Ru2AlCu (R-3m) was studied in HSE, where its calculated band gap equals 0.0 eV.